[DFT-HSE06] monoclinic HfO2 [P21/c], Sn on Hf's site next to W on Hf's site, charge -2, spin 1, about C1 symmetry, nucleus: O with 3 Hf at 2.08 to 2.35 Å and 1 W at 2.21 Å, 2.21 Å from the atom with the most spin: ¹⁷O principal hyperfine coupling constant (smallest in magnitude) = 0.54 MHz, oxygen-17 hyperfine interaction tensor eigenvalue with the middle absolute value = 3.07 MHz, largest-magnitude principal value of the ¹⁷O hyperfine tensor = -4.99 MHz, core-polarization contribution to the ¹⁷O isotropic hyperfine coupling constant = 0.70 MHz
[DFT-HSE06] monoclinic ZrO2 [P21/c], La on Zr's site next to N on O's site, charge -1, spin 1/2, on the O site with 4 Zr at a mean 2.21 Å, about C1 symmetry, nucleus: O with 3 Zr at 2.05 to 2.13 Å, 2.83 Å from the atom with the most spin (remark: this charge is never the stable one): ¹⁷O principal hyperfine coupling constant (smallest in magnitude) = -1.36 MHz, oxygen-17 hyperfine interaction tensor eigenvalue with the middle absolute value = -1.50 MHz, largest-magnitude principal value of the ¹⁷O hyperfine tensor = -8.73 MHz, core-polarization contribution to the ¹⁷O isotropic hyperfine coupling constant = 1.72 MHz